Computed values

r2SCAN+rVV10 run on Ag6Br5Cl (P3m1) finished: avg. Bader vol. (Ag) = 21.3 Å3, avg. Bader vol. (Br) = 32.4 Å3, avg. Bader vol. (Cl) = 27.6 Å3
r²SCAN run on Ni4AuIn (F-43m) finished: avg. Bader vol. (Ni) = 11.4 Å3, avg. Bader vol. (Au) = 18.5 Å3, avg. Bader vol. (In) = 14.5 Å3
r2SCAN+rVV10 run on trigonal Pb4I3Br5 (P3m1) finished: avg. Bader vol. (Pb) = 26.0 Å3, avg. Bader vol. (I) = 48.6 Å3, avg. Bader vol. (Br) = 39.8 Å3
r²SCAN run on orthorhombic CaLa2Ga (Cmcm) finished: avg. Bader vol. (Ca) = 19.0 Å3, avg. Bader vol. (La) = 37.5 Å3, avg. Bader vol. (Ga) = 38.8 Å3
r²SCAN run on orthorhombic Y3Au2Ga9 (Immm) finished: avg. Bader vol. (Y) = 16.2 Å3, avg. Bader vol. (Au) = 23.8 Å3, avg. Bader vol. (Ga) = 18.6 Å3
r²SCAN run on tetragonal Y3Pt12Sb (P4/mmm) finished: avg. Bader vol. (Y) = 12.1 Å3, avg. Bader vol. (Pt) = 18.4 Å3, avg. Bader vol. (Sb) = 15.1 Å3
r²SCAN run on tetragonal Ta6WRh (I4/mmm) finished: avg. Bader vol. (Ta) = 16.4 Å3, avg. Bader vol. (W) = 19.3 Å3, avg. Bader vol. (Rh) = 19.1 Å3
r²SCAN run on trigonal VMo3Ga2C2 (P3m1) finished: avg. Bader vol. (V) = 9.5 Å3, avg. Bader vol. (Mo) = 13.7 Å3, avg. Bader vol. (Ga) = 16.6 Å3, avg. Bader vol. (C) = 9.5 Å3
r²SCAN run on trigonal AgMgF6 (P-31c) finished: avg. Bader vol. (Ag) = 10.8 Å3, avg. Bader vol. (Mg) = 4.6 Å3, avg. Bader vol. (F) = 13.6 Å3
r²SCAN run on tetragonal Mn2RhPd9 (P4/mmm) finished: avg. Bader vol. (Mn) = 10.8 Å3, avg. Bader vol. (Rh) = 14.9 Å3, avg. Bader vol. (Pd) = 15.7 Å3
r²SCAN run on tetragonal Hf2Au (I4/mmm) finished: avg. Bader vol. (Hf) = 17.3 Å3, avg. Bader vol. (Au) = 24.7 Å3
r2SCAN+U run on monoclinic CuPtSbO6 (C2/c) finished: avg. Bader vol. (Cu) = 9.7 Å3, avg. Bader vol. (Pt) = 12.0 Å3, avg. Bader vol. (Sb) = 9.2 Å3, avg. Bader vol. (O) = 11.8 Å3
r²SCAN run on orthorhombic Sc2Ir5B4 (Fmmm) finished: avg. Bader vol. (Sc) = 11.1 Å3, avg. Bader vol. (Ir) = 18.4 Å3, avg. Bader vol. (B) = 7.5 Å3
r2SCAN+U run on triclinic Gd2V2O7 (P-1) finished: avg. Bader vol. (Gd) = 14.6 Å3, avg. Bader vol. (V) = 8.0 Å3, avg. Bader vol. (O) = 14.0 Å3
r2SCAN+rVV10 run on monoclinic KCdPS4 (P2_1/m) finished: avg. Bader vol. (K) = 21.2 Å3, avg. Bader vol. (Cd) = 16.8 Å3, avg. Bader vol. (P) = 9.7 Å3, avg. Bader vol. (S) = 29.3 Å3
r²SCAN run on kesterite-type Cu2MgSnSe4 finished: avg. Bader vol. (Cu) = 15.6 Å3, avg. Bader vol. (Mg) = 6.9 Å3, avg. Bader vol. (Sn) = 22.0 Å3, avg. Bader vol. (Se) = 33.0 Å3